Computed values

compound  symmetry  functional  remark  net spin moment [μ_B/atom]
ordered Ba0.5Sr0.5O2  #11  r²SCAN+rVV10  -  0.00
LiNi8Ga3O16  P-4m2  DFT-r2SCAN  the magnetic order is undecided  0.07